Calculated properties

DD-PBE0 on HSE06 geometries run on baddeleyite-type HfO2, substitutional C impurity at the O site paired with a substitutional Nb impurity at the Hf site (CO–NbHf), charge +2, spin 1/2, on the O site with 3 Hf at a mean 2.08 Å, about C1 symmetry, nucleus: Hf with 7 O at 2.02 to 2.24 Å, 3.1 Å from the atom with the most spin (remark: hardly checked against measurements for such a metal; the isotropic part lacks core polarization) finished: isotropic ¹⁷⁷Hf hyperfine coupling a = 29.9 MHz, axial ¹⁷⁷Hf hyperfine coupling b (A∥ = a + 2b) = 2.12 MHz